formula, space group, case, functional, remark, result
amorphous In-Zn oxide (In:Zn = 2:1), -, "O atom (bonded to 4 In; 2.81 Å from the defect) at an O vacancy (charge +2; the missing O was bonded to 3 In; nearest metals In at 2.3 Å, In at 2.3 Å, In at 2.4 Å, Zn at 3.1 Å and In at 3.6 Å)", HSE06 on r²SCAN geometries, such values missed their lab check; a learned potential made the glass, ¹⁷O QCC (C_Q) 1.68 MHz
clean (0001) surface of β-Si₃N₄, -, "Cl atom (in Cl4Si2; bonded to Si, and to Si of the surface; Cl-Si 2.22 Å, Cl-surface Si 2.33 Å) of reacted Si2Cl6 (split into Cl4Si2 (on N and Si) and 2 × Cl (on Si)), θ = 0.67 nm⁻²", HSE06 ΔSCF on r²SCAN+rVV10 geometries, "not checked against measurements; the surface is metastable, as it has a lower form; other products may be lower", ΔBE(Cl 2p3/2) vs. Cl bonded to Si in Si₂Cl₆(g) -0.42 eV
cubic WN, Pm3̄m, "interstitial O atom, O on the N site with the host atom pushed off it, p(H₂O) = p(H₂) = 1 bar, assuming no compound formation", RPBE on rescaled r²SCAN geometries, "not checked against measurements; the lowest interstitial has a host atom off its site, which may take a high barrier to reach; in the undisturbed crystal it would dissolve less, bind to vacancies much more strongly and perhaps move faster", log10 of the equilibrium concentration of dissolved O in atoms per host atom at 100 °C -14.0; log10 of the equilibrium concentration of dissolved O in atoms per host atom at 400 °C -8.6; log10 of the equilibrium concentration of dissolved O in atoms per host atom at 800 °C -5.9
gas-phase addition pathway from WOCl₄ + HF to W(OH)Cl₄F, -, -, transition-state theory with Eckart tunneling on PBE0-D3(BJ)//ωB97X-D3(BJ), not checked against measurements; may be far slower at low pressure, log10 k_HPL at 100 °C (k in cm³/molecule/s) -23.3; log10 k_HPL at 200 °C (k in cm³/molecule/s) -21.2; log10 k_HPL at 300 °C (k in cm³/molecule/s) -19.8; log10 k_HPL at 400 °C (k in cm³/molecule/s) -18.8
alpha-quartz SiO₂, -, "As substitutional on Si next to a Ga substitutional on Si, charge -1, spin 1/2, about C1 symmetry, nucleus: As with 4 O at 1.69 to 1.88 Å, part of the defect and with the most spin", PBEsol on HSE06 geometries, this charge is never the stable one; the isotropic part lacks core polarization; in a test radical the isotropic part was over 25% off the all-electron value, "isotropic part of the ⁷⁵As hyperfine interaction 3839 MHz; b(⁷⁵As) (anisotropic hf term, A∥ = a + 2b) 70.8 MHz"
SiF₃I(a) → SiF₃(a) + I(a) on CoSi₂(110)-Co/Si, -, -, rev-vdW-DF2, -, "transition-state Si–I bond length for the bond being broken 2.59 Å; transition-state imaginary-mode wavenumber with immobile slab atoms, sign dropped 76 cm-1; Bader charge on the adsorbate in the transition state (net) -0.14 e; zero-point energy contribution to the forward activation barrier -0.02 eV"
"tetragonal (P42/nmc) Hf₀.₅Zr₀.₅O₂:Ta,N with Ta at a cation-site fraction of 12.5% and N at an anion-site fraction of 6.25%", -, "stress-free, Hf₁₄Zr₁₄Ta₄O₆₀N₄ SQS supercell, one configuration", HSE06 on r²SCAN+rVV10 geometries, the same calculation in r2SCAN+rVV10 missed its lab check, relative energy with respect to the ferroelectric Pca2_1 phase 52.5 meV per formula unit
Si (Fd-3m) with Zn on 3.12% of the Si sites (1.5×10²¹ cm⁻³), -, "periodic array of neutral dopants, at the undoped r2SCAN lattice", r²SCAN, -, ⟨Δa/a⟩ expected on full cell relaxation 0.073 %; dopant-induced linear strain normalized to dopant density 0.47 Å3
"AlCl₃* → AlCl₂* + Cl* on F-precovered, Al-terminated RuAl(100) (13.0 F/nm²)", -, periodic surface cell of 1.07 square nanometres, harmonic transition-state theory on r²SCAN+rVV10//rev-vdW-DF2, "the same calculation in rev-vdW-DF2 missed its lab check on clean surfaces' barriers; the barrier may be too high, as the path starts above the reactants' lowest state; the saddle has no imaginary mode on a rigid slab; the surface itself rearranges; the layer rearranges into a higher form than its reference, and a lower one may exist; any barrier to entering the layer is left out; may be too fast, as any rise to the separated fragments isn't counted", "log10(reaction probability per collision from the gas) at 300 °C, site blocking by the layer ignored 0.0"
C_Si near the SiO₂/4H-SiC polar-face interfaces (model 3), -, "0.8 Å into 4H-SiC from interface 1, the Si face (0001) against SiO₂, site bonded to 3 C + 1 O", HSE06, one site in one model, "spin-only total magnetic moment of the supercell, charge state -2 0.00 Bohr magnetons; minimum bond length at the C atom (C–C bond), charge state -2 1.602 Å; intrinsic atomic orbital charge, C atom, q = -2 -0.79 e"
amorphous indium-zinc oxide (1:1 In:Zn), -, "O atom (bonded to 1 In and 2 Zn; 2.63 Å from the defect) at interstitial H (charge -1; as a hydroxyl; nearest metals Zn at 2.6 Å, Zn at 2.6 Å, In at 2.7 Å, In at 2.7 Å and Zn at 3.0 Å)", LAK on r²SCAN geometries, "such values missed their lab check; a learned potential made the glass; it may ionize in a larger cell; metals trap two of the electrons, and in HSE06 such forms are almost never as stable as charge +1; includes a lasting rearrangement of the glass", ¹⁷O QCC (C_Q) 4.23 MHz
C, Fd-3m, "S on C's site next to interstitial H, in its lowest form at each charge", HSE06, -, "ε(+1/0) − Ev 4.05 eV; dε(+1/0)/dP, referenced to the VBM 3 meV/GPa; d[EC − ε(+1/0)]/dP 2 meV/GPa"